Computed values

Ba2AlGe3 [Fmmm] was studied in r²SCAN, where its bare conduction-electron plasma energy Ep equals 3.58 eV, its minimum principal-axis bare plasma energy ħω_p,min equals 1.96 eV, its ħω of the lowest plasmon equals 11.38 eV, its solar energy absorption of an opaque layer equals 51 %, its T_vis of a 10 nm film equals 32 % and its spectral width of the hyperbolic regime equals 0.00 eV.